First-principles data

| formula | space group | system | method | density of states within about 0.4 eV of the Fermi energy [states/eV per atom] | E(ε) − E(0) [meV per atom] | average in-plane stress (tensile positive) [GPa] |
|---|---|---|---|---|---|---|
| titanium niobium carbide (Ti$_4$Nb$_4$C$_5$) | Cm | +1.2% isotropic strain within the (001) plane | GGA-PBEsol | 0.480 | 4.001 | 4.273 |